DFT results

compound, system, method, remark, "E_seg^FS (substitutional site in bulk Mo → most stable site on either fracture surface, negative = bound) [eV]"
Mn at the Σ19 (116)[1-10] symmetric tilt grain boundary in bcc Mo, Γ = 1/0.61 atoms/nm², r2SCAN, not checked against measurements, -1.36